compound & space group & case & theory & remark & result \\
\hline
BaBiCuTe3 & Pnma, orthorhombic & temperature: 300 & Boltzmann equation in PET-MAD, on a structure that the potential relaxed and DFT didn't & - & average phonon thermal conductivity at 300 K from Boltzmann transport with an ML potential 0.74 W/m-K; lattice thermal conductivity (LTC) along the highest-LTC direction, MLFF-based BTE, 300 K 1.07 W/m-K; phonon thermal conductivity κph in the direction where it is lowest, from the Boltzmann equation with an ML potential at 300 K 0.51 W/m-K; κph anisotropy ratio (max/min, 300 K, MLFF + BTE) 2.08; MLIP-BTE average κ_lat at 300 K with no isotope scattering 0.75 W/m-K; average phonon broadening relative to mode frequency at 300 K from the BTE with a machine-learning force field 4.62 % \\
NdAsSe & P2_1/m, monoclinic & - & HSE06 & 4f levels left out & calculated smallest valence-to-conduction band separation at the same k-point 0.22 eV \\
AgBTe2 & I-42d, tetragonal & - & HSE06+D3 & - & calculated smallest valence-to-conduction band separation at the same k-point 1.65 eV; calculated E_gap with SO coupling 1.48 eV; volumetric mass density 6.76 g/cm³; ΔE vs. competing phases 180 meV/atom \\
CuCdMnPtO6 & Pmmm, orthorhombic & - & r²SCAN+rVV10 & - & volumetric mass density 8.09 g/cm³; ΔE vs. competing phases 19 meV/atom; cohesive energy 4.49 eV/atom \\